{"formula": "CrNaTeS₄", "sg": "P2/m", "xc": "PBE", "average distance from the Te site to its 6 nearest neighbors [Å]": 2.654}